Simulation summary

compound & space group & case & functional & remark & result \\
\hline
alpha-quartz SiO2 & P3221 & Ga on Si's site next to N on O's site, in its lowest form at each charge & DFT-HSE06 & the supercell may bias an open shell's anisotropy; not checked against measurements & formation energy relative to the unstrained crystal at -1.5% hydrostatic volume strain, defect charge 0 46 meV; formation energy relative to the unstrained crystal at +1.5% hydrostatic volume strain, defect charge 0 -44 meV; E$_{form}$(ε$_{biax}$ = -2%) − E$_{form}$(ε$_{biax}$ = 0), (001) plane, q = 0 128 meV; E$_{form}$(ε$_{biax}$ = +2%) − E$_{form}$(ε$_{biax}$ = 0), (001) plane, q = 0 -126 meV; strain-induced shift in formation energy for the lowest-energy defect orientation, uniaxial stress along [100], -1% strain, q = 0 -1 meV; strain-induced shift in formation energy for the lowest-energy defect orientation, uniaxial stress along [100], +1% strain, q = 0 -58 meV \\
free-standing (010) slab of polar orthorhombic (Pca21) HfO$_{2}$ with 6 cation layers & - & polarization along c, fluorine substituted for oxygen 2:1 on both surfaces, 2 O replaced per surface per 26 Å² cell & HSE06 on r2SCAN+rVV10 geometries & not checked against measurements; it may have no barrier to the lower form; only metastable & surface energy σ (mean of both faces, relative to the crystal and free HF and H2O at 0 K) -1.03 J m⁻²; total energy referenced to the monoclinic (P21/c) bulk crystal and isolated HF and H$_{2}$O at T = 0 K -210.8 meV per cation; abs(E$_{vac}$(top face) − E$_{vac}$(bottom face)) 0.00 eV \\